First-principles data

Mo$_{3}$Si thermal ALD (substrate: Si-terminated Mo$_{3}$Si(110), first pulse: Mo(N(CH$_{3}$)$_{2}$)4, second pulse: SiH$_{2}$I$_{2}$), doses: 10 Pa for 2 s then 100 Pa for 10 s, with 5 s purges / a mean-field microkinetic model on rev-vdW-DF2 (worse than guessing on published processes) (remark: this model missed its lab check; growth from the precursor alone may be false; the model has no sink for the precursor's carbon, so any that stays limits growth; some by-products' volatility is assumed; saturation is unsure, as dense layers rebuild the surface; unlimited, CVD-like growth from an endless supply of gas, off the film's composition, with solid C favoured; the precursor alone deposits more if its residues can form a compound) / net number of Mo atoms deposited per unit area per cycle at 200 °C 0.33 atoms/nm² / net number of Si atoms deposited per unit area per cycle at 200 °C 0.66 atoms/nm²
reaction Ru(chd)* + O* → Ru(cyclo[CH2CHCHCHCHCH])* + OH* on Ru(10-11), chd: 1,3-cyclohexadiene / harmonic transition-state theory on r2SCAN+rVV10//rev-vdW-DF2 (remark: the same calculation in rev-vdW-DF2 missed its lab check on barriers) / log10 of the forward rate constant in site⁻¹ s⁻¹ at 200 °C and unit coverages 0.5 / log10 of the forward rate constant in site⁻¹ s⁻¹ at 300 °C and unit coverages 2.8 / log10 of the forward rate constant in site⁻¹ s⁻¹ at 400 °C and unit coverages 4.4 / log10(k$_{rev}$/s⁻¹) at 300 °C, per site at unit coverages 0.8
amorphous Ga$_{2}$O$_{3}$, Ga atom (bonded to 4 O; to 5 O without the defect; 2.23 Å from the defect) at an O vacancy holding one H (charge +1; as H on metal; the missing O was bonded to 4 Ga; nearest metals Ga at 1.8 Å, Ga at 2.1 Å, Ga at 2.2 Å, Ga at 2.3 Å and Ga at 3.4 Å) / r2SCAN (remark: such values missed their lab check; a learned potential made the glass) / C_Q(⁷¹Ga) -16.9 MHz / EFG asymmetry parameter η 0.58
O2 adsorbed on Hf/N-terminated HfN(100) / rev-vdW-DF2 (remark: this method missed its lab check on binding energies; the program warned about an electronic state) / G$_{ads}$ (harmonic), 10 Pa, 200 °C -2.93 eV / G$_{ads}$ (harmonic), 10 Pa, 300 °C -2.68 eV / G$_{ads}$ (harmonic), 10 Pa, 400 °C -2.43 eV
barium monogermanide in Cmcm, at the r2SCAN equilibrium geometry, lattice constants ordered c < a < b / HSE06 + Boltzmann transport with a constant mean free path (remark: the same calculation in r2SCAN missed its lab check; the mean Hall coefficient's sign depends on the scattering that is assumed; so anisotropic that a polycrystal's value can lie far from the mean) / ordinary low-field Hall coefficient R$_{H}$ for B ∥ a at 295 K (negative for electrons) -60.3 ×10⁻¹⁰ m³/C / ordinary Hall effect (OHE) coefficient in a weak b-axis magnetic field at 295 K (negative for electrons) 20.9 ×10⁻¹⁰ m³/C / weak-field ordinary Hall constant at 295 K for a c-axis field (positive if hole-like) -63.9 ×10⁻¹⁰ m³/C / ordinary Hall coefficient R$_{0}$ in the weak-field limit at 295 K, averaged over directions (negative for electron-like carriers) -34.4 ×10⁻¹⁰ m³/C
dissociative electron ionisation of an isolated Ru(CO)$_{3}$ molecule into Ru(CO)$_{2}$⁺, neutral CO and 2 outgoing electrons / B2GP-PLYP-D3(BJ)//ωB97X-D3(BJ) (remark: not checked against measurements) / thermochemical threshold at 0 K 9.56 eV
gaseous SnCpMe3⁻, doublet, rearranged, anion of: (cyclopentadienyl)trimethyltin / ωB97X-D3(BJ) / Hirshfeld charge q(Sn) 0.35 e / Hirshfeld N$_{α}$ − N$_{β}$ for the Sn atom 0.52
gas-phase reaction Al(iPr)3 + NH3 → Al(iPr)2(NH2) + C3H8 / transition-state theory on ωB97M(2)//PBE0-D3(BJ) (remark: not checked against measurements; the barrier from the reactants' complex may be much higher) / base-10 logarithm of the per-molecule reaction rate in s⁻¹ at 200 °C and p(co-reactant) = 100 Pa 0.6 / base-10 logarithm of the per-molecule reaction rate in s⁻¹ at 300 °C and p(co-reactant) = 100 Pa 0.9 / base-10 logarithm of the per-molecule reaction rate in s⁻¹ at 400 °C and p(co-reactant) = 100 Pa 1.0